Hf₃Pd₄Sc [#6] was studied in r2SCAN, where its interband imaginary permittivity ε″ at 3 eV equals 8.9 and its interband imaginary permittivity ε″ at 5 eV equals 9.9. Within r2SCAN, SSc₄Se₅ [#12] is found to have an interband imaginary permittivity ε″ at 0.5 eV of 0.08, an interband imaginary permittivity ε″ at 0.75 eV of 0.11, an interband imaginary permittivity ε″ at 1 eV of 0.06, an interband imaginary permittivity ε″ at 1.25 eV of 0.05, an interband imaginary permittivity ε″ at 1.5 eV of 0.12 and an interband imaginary permittivity ε″ at 2 eV of 1.7. Tb2MnGa6 [Fm-3m] was studied in r2SCAN, where its interband imaginary permittivity ε″ at 3 eV equals 20 and its interband imaginary permittivity ε″ at 5 eV equals 9.6. Ir₃Pt [#166] was studied in r2SCAN, where its interband imaginary permittivity ε″ at 3 eV equals 16 and its interband imaginary permittivity ε″ at 5 eV equals 5.8. Within r2SCAN, AsBa₂Cu₄Sb₃ [#115] is found to have an interband imaginary permittivity ε″ at 0.5 eV of 50, an interband imaginary permittivity ε″ at 0.75 eV of 26, an interband imaginary permittivity ε″ at 1 eV of 11, an interband imaginary permittivity ε″ at 1.25 eV of 6.5, an interband imaginary permittivity ε″ at 1.5 eV of 5.5 and an interband imaginary permittivity ε″ at 2 eV of 5.8. Within r2SCAN, AgIn₆Y [#65] is found to have an interband imaginary permittivity ε″ at 0.5 eV of 129, an interband imaginary permittivity ε″ at 0.75 eV of 99, an interband imaginary permittivity ε″ at 1 eV of 66, an interband imaginary permittivity ε″ at 1.25 eV of 48, an interband imaginary permittivity ε″ at 1.5 eV of 45 and an interband imaginary permittivity ε″ at 2 eV of 23. Nb2Co3Rh3 [Pmmm] was studied in r2SCAN, where its interband imaginary permittivity ε″ at 0.5 eV equals 36, its interband imaginary permittivity ε″ at 0.75 eV equals 25, its interband imaginary permittivity ε″ at 1 eV equals 21, its interband imaginary permittivity ε″ at 1.25 eV equals 30, its interband imaginary permittivity ε″ at 1.5 eV equals 40 and its interband imaginary permittivity ε″ at 2 eV equals 49. Within r2SCAN, La₆RhRu [#148] is found to have an interband imaginary permittivity ε″ at 3 eV of 12 and an interband imaginary permittivity ε″ at 5 eV of 4.8. Within r2SCAN, MgSn2 [R-3m] is found to have an interband imaginary permittivity ε″ at 0.5 eV of 0.82, an interband imaginary permittivity ε″ at 0.75 eV of 8.3, an interband imaginary permittivity ε″ at 1 eV of 17, an interband imaginary permittivity ε″ at 1.25 eV of 27, an interband imaginary permittivity ε″ at 1.5 eV of 39 and an interband imaginary permittivity ε″ at 2 eV of 48. Ca2Pd4ZnSb3 [P-4m2] was studied in r2SCAN, where its interband imaginary permittivity ε″ at 0.5 eV equals 72, its interband imaginary permittivity ε″ at 0.75 eV equals 36, its interband imaginary permittivity ε″ at 1 eV equals 22, its interband imaginary permittivity ε″ at 1.25 eV equals 19, its interband imaginary permittivity ε″ at 1.5 eV equals 19 and its interband imaginary permittivity ε″ at 2 eV equals 9.1. Y2ScGa2 [P4/mbm] was studied in r2SCAN, where its interband imaginary permittivity ε″ at 0.5 eV equals 45, its interband imaginary permittivity ε″ at 0.75 eV equals 36, its interband imaginary permittivity ε″ at 1 eV equals 46, its interband imaginary permittivity ε″ at 1.25 eV equals 38, its interband imaginary permittivity ε″ at 1.5 eV equals 25 and its interband imaginary permittivity ε″ at 2 eV equals 10. Within r2SCAN, CuIr₂Nb [#139] is found to have an interband imaginary permittivity ε″ at 3 eV of 26 and an interband imaginary permittivity ε″ at 5 eV of 12.